DFT results

IrCl(CO)3 adsorbed on B-precovered Ir(111) with 21.3 B atoms per nm² (surface cell area 1.03 nm²) was studied in rev-vdW-DF2 (remark: this method missed its lab check on clean surfaces; the surface itself rearranges; an adsorbed state may be short-lived; the search may have missed a lower arrangement of the layer), where its E_ad (negative = bound) equals -2.46 eV.
Within ωB97M-V//r2SCAN+rVV10, CoCp2 adsorbed on Si(111), with one CH3 on each top Si atom (molecularly adsorbed at 0.87 per nm²) (remark: not checked against measurements) is found to have an energy of adsorption, negative when adsorption is favorable of -0.43 eV.
SiH3Cl at Si-terminated MoSi2(112) (tetragonal polymorph) precovered by 1.8 C6H6 per nm² (surface cell area 1.65 nm²) was studied in r2SCAN+rVV10//rev-vdW-DF2 (remark: the same calculation in rev-vdW-DF2 missed its lab check on clean surfaces), where its E_ad (negative = bound) equals -0.42 eV.
chd adsorbed on Ru(0001) precovered with 1.3 PhEt per nm² (1.59 nm² cell, PhEt: ethylbenzene, chd: 1,3-cyclohexadiene) was studied in r2SCAN+rVV10//rev-vdW-DF2 (remark: the same calculation in rev-vdW-DF2 missed its lab check on clean surfaces), where its E_ad (negative = bound) equals -2.38 eV.
Within rev-vdW-DF2, Co(acac)3 adsorbed on Si-terminated CoSi2(111) precovered with 16.1 Si per nm² (1.49 nm² cell, acac: acetylacetonate) (remark: this method missed its lab check on clean surfaces) is found to have an E_ad (negative = bound) of -1.67 eV.
Within optB88-vdW//rev-vdW-DF2, HCHO on the θ-CuAl2(101) surface terminated by Al and Cu (remark: the same calculation in rev-vdW-DF2 missed its lab check) is found to have an E_ad (negative = bound) of -1.69 eV and a ΔE_f (vs. CH4(g), H2O(g), H2(g)) of 0.58 eV.
CO2 adsorbed on Al/Cu-terminated η2-CuAl(001) (axes b < c < a) was studied in r2SCAN+rVV10//rev-vdW-DF2 (remark: the same calculation in rev-vdW-DF2 missed its lab check), where its E_ad (negative = bound) equals -1.64 eV and its ΔE_f (vs. H2O(g), CH4(g), H2(g)) equals 0.68 eV.
chd adsorbed on Mo(110) precovered with 5.3 Br per nm² (1.12 nm² cell, chd: 1,3-cyclohexadiene) was studied in r2SCAN+rVV10//rev-vdW-DF2 (remark: the same calculation in rev-vdW-DF2 missed its lab check on clean surfaces; the layer rearranges into a higher form than its reference, and a lower one may exist), where its E_ad (negative = bound) equals -1.67 eV and its ΔE_ads relative to the clean surface (positive = weaker adsorption) equals 1.37 eV.
Within rev-vdW-DF2, CO/IrSi(011) (b < a < c setting, Si-terminated) with 2.5 Cl/nm² preadsorbed (surface cell area 1.57 nm²) (remark: this method missed its lab check on clean surfaces) is found to have an E_ad (negative = bound) of -1.56 eV and a ΔE_ads relative to the clean surface (positive = weaker adsorption) of -0.05 eV.
Within r2SCAN+rVV10, SiH(NMe2)3 adsorbed on bare monoclinic HfO2(001) (coverage 0.95 per nm², intact) (remark: not checked against measurements; the surface is metastable, as it has a lower form; at best metastable, as a reacted form is lower in r2SCAN+rVV10; a bond of the surface opens) is found to have an energy of adsorption, negative when adsorption is favorable of -2.54 eV.
adsorbed CH2CCHCCH on Sc–Si-terminated ScSi(010) (lattice constants ordered c < a < b) was studied in r2SCAN+rVV10//rev-vdW-DF2 (remark: the same calculation in rev-vdW-DF2 missed its lab check), where its E_ad (negative = bound) equals -3.81 eV and its ΔE_form (ref. CH4(g) and H2(g)) equals 6.52 eV.
Within RPBE//rev-vdW-DF2, WOCl3 adsorbed on Si-terminated tetragonal WSi2(112) precovered with 12.1 O per nm² (1.24 nm² cell) (remark: the same calculation in rev-vdW-DF2 missed its lab check on clean surfaces; the surface itself rearranges; the layer rearranges into a higher form than its reference, and a lower one may exist; an adsorbed state may be short-lived; may include a further rebuilding of the surface) is found to have an E_ad (negative = bound) of 1.30 eV and a ΔE_ads relative to the clean surface (positive = weaker adsorption) of 2.69 eV.
Within optB88-vdW//rev-vdW-DF2, SiH3Cl adsorbed on the Ni/Si-terminated (111) surface of NiSi precovered with 1.9 dmap per nm² (1.54 nm² cell, dmap: 1-dimethylamino-2-propoxide) (remark: the same calculation in rev-vdW-DF2 missed its lab check on clean surfaces; the layer has a lower arrangement that the search missed) is found to have an E_ad (negative = bound) of -0.70 eV.
Within RPBE-D3//r2SCAN+rVV10, CO adsorbed on bare anatase TiO2(001) (coverage 0.78 per nm², intact) (remark: the real surface's reconstruction is left out; the surface is metastable, as it has a lower form; a bond of the surface opens) is found to have an energy of adsorption, negative when adsorption is favorable of -1.01 eV.
SiCl2 on Mo3Si(110) with Si termination and an F precoverage of 14.8 per nm² (surface cell area 1.35 nm²) was studied in optB88-vdW//rev-vdW-DF2 (remark: the same calculation in rev-vdW-DF2 missed its lab check on clean surfaces; the surface itself rearranges; the layer rearranges into a lower form than its reference; the layer has a lower arrangement that the search missed; may include a further rebuilding of the surface), where its E_ad (negative = bound) equals -1.61 eV.
1,1,1,5,5,5-hexafluoro-2,4-pentanedione (enol tautomer) adsorbed on bare Pd(111) (molecularly adsorbed at 0.95 per nm²) was studied in vdW-DF2 (remark: the same calculation in r2SCAN+rVV10 missed its lab check), where its energy of adsorption, negative when adsorption is favorable equals -0.43 eV.